Simulation summary

the reaction OsO3(g) + e⁻ → OsO2⁺(g) + O(g) + 2e⁻ was studied in CCSD(T)//ωB97X-D3(BJ) (remark: not checked against measurements; some of this molecule's thresholds have a large triples correction), where its thermochemical threshold at 0 K equals 16.06 eV.

Within r²SCAN+rVV10, SiMe2(NMe2)2 adsorbed on fluorinated monoclinic ZrO2(-111), with 18.0 F per nm² (coverage 0.75 × 10¹⁴ cm⁻², molecular state) (remark: not checked against measurements; the surface is metastable, as it has a lower form; a bond of the surface opens) is found to have an E_ads (negative for stable adsorption) of -1.81 eV.

Within PBE0-D3(BJ), gaseous Ti(NMe2)2(OiPr)2 is found to have a central-atom-to-ligand Ti-N distance of 1.890 angstrom, a central-atom-to-ligand Ti-O distance of 1.797 angstrom, a central Ti atomic charge from intrinsic atomic orbitals of 1.40 e and a q_Bader(Ti), central atom of 2.21 e.

the oxidative attack of H2O2 on the Ge–Si bond of the Ge(SiH3)(OH)2–SiH3 cluster model of SiGe in water (1 M etchant, +6 explicit H2O, multi-step oxidation) was studied in ωB97M-V/C-PCM//B3LYP-D4 (remark: this method missed its lab check; no saddle was found, so a constrained structure stands in for it), where its Gibbs free energy of TS2 (Ge–Si bond cleavage) relative to the separated reactants at 25 °C equals 45.1 kJ mol⁻¹.